Calculated properties

| Crystal | Symmetry | System | Theory | Remark | Result |
|---|---|---|---|---|---|
| Cs₈LiNi₁₁S₁₆ | Amm2 | - | HSE06 | doubtful | max. atomic spin moment m_s 0.137 Bohr magnetons |
| NaPb₂₆Se₂₇ | Fm3̄m | - | r2SCAN | - | cell parameter a 18.47 Å |
| PtPd₈Sn₂(001) slab | Immm | d_slab = 17.8 Å | r2SCAN+SOC | - | electronic DOS in a window of about ±0.2 eV centered on the Fermi energy 0.549 states/eV per atom |
| Y₂Ir₃GaSi₄ | P4̄m2 | Al_Ga defect, 1 of 4 replaced | LDA | doubtful: it includes the strain energy of another functional's geometry | ΔE_sub -0.52 eV |
| SiGe₃ | I4̄2d | - | revTPSS | doubtful: it includes the strain energy of another functional's geometry | E_form 0.02 eV/atom |
| CaScCu₂Ge₂(112̄0) slab | P3̄m1 | d_slab = 4.2 Å | HSE03 | - | electronic DOS in a window of about ±0.2 eV centered on the Fermi energy 0.465 states/eV per atom |
| V₄ZnGeC₂ | P6̄m2 | N_C defect, 1 of 8 replaced | PBEsol+DMFT | - | largest persistent d-electron local moment in the paramagnet 0.189 Bohr magnetons; instantaneous d-shell moment (maximum over sites) 1.841 Bohr magnetons |
| Mo₂SSe₂Te | Cm | 2D sheet, 2-layer slab | HSE06+D3 | - | average distance from each atom to its closest neighbor 2.476 Å; thickness d from the bottommost to the topmost atom 10.34 Å; average layer spacing d_avg 6.949 Å |
| AgZnCdAlS₄ | I4̄ | - | r2SCAN | - | VRH shear modulus G 23.16 GPa; modulus of elasticity (Hill average) 62.61 GPa; highest zone-center phonon frequency of the computed cell 430.3 cm⁻¹; excess enthalpy over a mechanical mixture of I4̄2m AgZn₂AlS₄ and I4̄2m AgCd₂AlS₄ -2.960 meV/atom; Poisson's ratio ν_H in the Hill approximation 0.352; longitudinal sound velocity v_l (polycrystalline) 4.901 km/s |
| LiCaSb | Pnma | Cd substituting for Li, 1 in 8 | SevenNet-l3i5 (machine-learned potential) | - | ΔE_sub 0.88 eV |
| Ge₃SeTe₂(112̄0) slab | P3m1 | d_slab = 6.1 Å | LDA | - | electron affinity (EA) 4.58 eV |
| rock-salt ScS | Fm-3m | Sn substituting for Sc, 1 in 16 | r2SCAN | - | cell parameter a 5.254 Å; avg. dopant–NN distance (6 neighbors) 2.692 Å; change in cell volume per atom 2.596 % |
| TiMo2Al2 | P4/mbm | neutral Ti vacancy, 30-atom cell | r2SCAN-L | - | electronic DOS in a window of about ±0.4 eV centered on the Fermi energy 0.492 states/eV per atom |
| Al₂Fe₂₅ | I4/mmm | dopant pair: middle | HSE06 | - | electronic DOS in a window of about ±0.4 eV centered on the Fermi energy 0.495 states/eV per atom; degree of spin polarisation around E_F -52.81 %; net magnetic moment of the simulation cell (spin only) 71.85 Bohr magnetons; max. atomic spin moment m_s 3.150 Bohr magnetons |
| KNaSmNbO5 | P4/nmm | - | MACE-MPA-0 (machine-learned potential) | - | volume 15.6 Å³/atom |
| La2YBiTe2 | C2 | - | r2SCAN | - | transverse wave speed c_T in a polycrystalline solid 2.044 km/s; elastic Debye temperature θ_D 210.5 K |
| MoSi | P4/nmm | neutral V_Si defect, in the molybdenum-rich limit, using a cell of 32 atoms | r2SCAN | - | defect formation energy 2.29 eV |
| SrPt4P6 | C2/c | La substituting for Sr, 1 in 4 | optPBE-vdW | - | ΔE_sub -0.34 eV |
| Ga₆AlSb₇ | R3 | neutral V_Sb defect (site 3 of 3), 28-atom supercell | optB88-vdW | doubtful | theoretical widest gap in the density of states around E_F 0.504 eV |
| InGa₃Al₂N₆ | P3m1 | neutral V_N defect (site 4 of 6), 36-atom supercell | revTPSS | - | theoretical widest gap in the density of states around E_F 1.135 eV; theoretical E_LUMO − E_HOMO 0.000 eV |
| PdAu | C2/m | neutral Oᵢ defect, in the palladium-rich limit, using a cell of 36 atoms | PBEsol | - | defect formation energy 1.28 eV |
| TiPdNiAu | I-4m2 | (100) surface, 11.5 Å film | PBEsol | - | electronic DOS in a window of about ±0.2 eV centered on the Fermi energy 0.707 states/eV per atom |
| BaSr₂Ag₆ | P6/mmm | neutral Ba_Sr defect, 27-atom supercell | HSE06 | - | electronic DOS in a window of about ±0.4 eV centered on the Fermi energy 0.345 states/eV per atom |
| TiCoAl₂ | R3m | - | PBEsol | - | theoretical bandgap energy 0.00 eV |
| Sc2TeSe | R-3m | neutral Te interstitial, 28-atom cell, from the pure elements | PBEsol | - | defect formation energy 3.80 eV |
| VNi₅(110) slab | C2/m | d_slab = 9.4 Å | HISS | - | work function 4.71 eV |
| Mg4YCu2 | R-3m | - | SevenNet-0 (machine-learned potential) | doubtful: it relaxed to a cell whose proportions differ from the given one's by over 8% | C44 18.98 GPa; Poisson's ratio ν_H in the Hill approximation 0.365; longitudinal sound velocity v_l (polycrystalline) 4.576 km/s; transverse wave speed c_T in a polycrystalline solid 2.107 km/s; elastic Debye temperature θ_D 261.0 K |
| potassium hexafluoroarsenate(010) slab | C2/m | d_slab = 11.5 Å | HSE06 | - | theoretical E_g^dir 8.424 eV |
| MgHg₂Zn₂Se₅ | I4̄m2 | Be_Mg defect, 1 of 5 replaced | HSE06 | - | theoretical widest gap in the density of states around E_F 1.336 eV; theoretical E_LUMO − E_HOMO 1.336 eV |
| LaSc₃As₄Te₄ | Pm | - | CAM-B3LYP | doubtful: it includes the strain energy of another functional's geometry | excess enthalpy over a mechanical mixture of Pnma ScAsTe and Pnma LaAsTe 25.41 meV/atom |
| BSi2P | I-42d | - | M06-SX | - | m_e* 0.27 mₑ |
| Hf₅IrNi₂ | Fmmm | neutral Bᵢ defect, 32-atom supercell, elemental reference states | HSE06 | doubtful: it includes the strain energy of another functional's geometry | defect formation energy 0.04 eV |